Calculated properties

| Formula | Space group | Case | Functional | Remark | Result | lab value |
|---|---|---|---|---|---|---|
| RuZn6 | #225 | - | rSCAN | - | density of states within about 0.2 eV of the Fermi level 0.383 states/eV per atom | - |
| Nb2Cr | #140 | - | DFT-PBEsol | - | elastic constant C33 213.8 GPa; elastic constant C44 24.70 GPa; Poisson's ratio (Hill average) 0.425; longitudinal speed of sound in a polycrystal 5.277 km/s; transverse speed of sound in a polycrystal 1.901 km/s; elastic Debye temperature 255.1 K | - |
| Cs2TiSe3 | #63 | (010)-plane biaxial strain: -2% | DFT-HSE06 | - | calculated band gap 1.65 eV | - |
| MAX-phase Mo2GaC | - | - | DFT-HSE06 | - | density of states within about 0.2 eV of the Fermi level 0.449 states/eV per atom | - |
| LiPF6 | #225 | - | DFT-PBEsol | - | lattice constant a 7.289 Å; density 2.605 g/cm³; mean distance to the nearest neighbour 1.673 Å | LiPF6 (R-3): density 2.84 g/cm³ |
| cubic AlN | #216 | +1.2% [001]/[110] shear strain | DFT-r2SCAN | - | lowest optical phonon at the zone centre (negative if imaginary) 659.1 cm⁻¹ | - |
| Pd5Pt | #65 | - | SevenNet-0 (machine-learned potential) | - | formation energy -0.01 eV/atom | - |
| V5Ru | #65 | (100)-plane biaxial strain: -0.75% | optB88-vdW | - | density of states within about 0.2 eV of the Fermi level 0.924 states/eV per atom | - |
| CsLi2SeCl | I4mm | - | vdW-DF2 | - | bulk modulus 22 GPa | - |
| YIrH6 | #166 | - | DFT (LDA) | - | mean electron effective mass 0.49 m_e | - |
| FePdCu2 | P4mm | +2% uniaxial strain along [100], other dimensions held | MGGAC | - | density of states within about 0.2 eV of the Fermi level 0.519 states/eV per atom; mean Fermi velocity 4.763 10⁵ m/s; spin polarisation near the Fermi level -46.67 %; largest spin moment on one atom 3.218 μB | - |
| ordered NbSi0.75Ge0.25S | #121 | - | SCAN | doubtful: it includes the strain energy of another functional's geometry | formation energy -0.71 eV/atom | - |
| BeMgCd2Se4 | #111 | - | AM05 | - | hole mass (harmonic mean over directions) 0.355 m_e | - |
| ordered PbS0.8Te0.2 | #12 | - | PET-OMAD-S (machine-learned potential) | - | bulk modulus 49 GPa | - |
| MgZnS2 | I-42d | +2% uniaxial strain along [110] | DFT-PBEsol | without LO-TO splitting | highest zone-center phonon frequency 346 cm-1 | - |
| ordered ZnSn0.75Ge0.25N2 | #1 | - | DFT-PBEsol | - | bulk modulus 154 GPa | - |